DFT results

1. clean Si(001)-(2×1) with rebonded SB steps, reaction Si3H8(g) → SiH(SiH3)2* + H* (dissociative adsorption) at two neighbouring rebonded atoms at a step's foot (bare Si and bare Si), 4.73 nm² cell: r2SCAN+rVV10 (remark: other bonds change too; the steps were kept buckled, though a level form with spins is lower in some methods) zero-point correction to E_a from the adsorbed state -0.03 eV, zero-point energy correction to the transition-state energy relative to the separated reactants -0.03 eV, zero-point vibrational energy (ZPVE) correction to the adsorption energy of the reactant before it reacts 0.00 eV